Calculated properties

Sc2AlN3 [Cm], on the lattice of In2AlN3
functional: DFT (PBEsol)
calculated E_gap: 2.93 eV

D022 Al3Ti [I4/mmm]
functional: HSEsol
density of electronic states g(E) within roughly 0.2 eV on either side of the Fermi level: 0.286 states/eV per atom
mean Fermi speed: 7.081 10⁵ m/s

Fe3Se3S [R-3m]
functional: DFT (PBEsol)
remark: doubtful
total magnetic moment per atom: 0.03 μ_B/atom

CSe2 [P42/mnm], at 1.5 GPa
functional: rev-vdW-DF2
remark: doubtful
hole effective mass (harmonic mean over directions): 0.617 m_0

Co2InAsP [Fmm2]
functional: HSE06 hybrid DFT
density of electronic states g(E) within roughly 0.2 eV on either side of the Fermi level: 0.403 states/eV per atom

FeZr2Si2 [C2/m]
functional: HSE06 hybrid DFT
cell volume per atom: 15.8 Å³/atom

Mo14NbCu [Cmmm], under 2 GPa pressure
functional: r2SCAN meta-GGA
cell volume per atom: 15.5 Å³/atom

FeO4 [C2/c], under 1.5 GPa pressure
functional: DFT-LDA
cell volume per atom: 10.8 Å³/atom

Zn4Hg3Te7 [R3m], ordered, space group R3m, 29% unlike pairs
functional: DFT-LDA
remark: doubtful: it includes the strain energy of another functional's geometry
E_form: -0.16 eV atom⁻¹

RbMg4Sb3 [P4/mmm], -1% uniaxial strain along [001]
functional: AM05
me*: 0.37 m_0

Ta3SiC [Cmcm]
functional: MACE-MPA-0 (machine-learned potential)
cell volume per atom: 14.2 Å³/atom

CdAg2S2 [P2_1/c]
functional: r2SCAN meta-GGA
modulus of rigidity (Hill average): 8.60 GPa
VRH Young's modulus: 24.76 GPa
isotropic Poisson ratio (VRH): 0.439
speed of sound (longitudinal, polycrystalline): 3.540 km/s
shear sound speed (polycrystalline): 1.167 km/s

PtY2 [Pnma], +2% biaxial strain parallel to (100)
functional: HSE06 hybrid DFT
density of electronic states g(E) within roughly 0.4 eV on either side of the Fermi level: 0.725 states/eV per atom

PbGaYSi [P4/mmm]
functional: SevenNet-l3i5 (machine-learned potential)
E_form: -0.33 eV atom⁻¹

Al2B2P3Sb [R3m]
functional: PET-MAD-S 1.6 (machine-learned potential)
second-order elastic constant C44: 51.82 GPa
isotropic Poisson ratio (VRH): 0.232
calculated Vickers hardness (empirical relation): 9.598 GPa
speed of sound (longitudinal, polycrystalline): 7.317 km/s
shear sound speed (polycrystalline): 4.320 km/s
θD from elastic constants: 546.9 K

BiSnPdSb [Pm]
functional: DFT (PBEsol)
crystal density: 7.511 g/cc
mean nearest-neighbour distance: 2.666 Å
length of lattice vector a: 7.184 Å
unit-cell parameter b: 4.327 Å
lattice parameter c: 7.908 Å
conventional unit cell angle β: 91.14 deg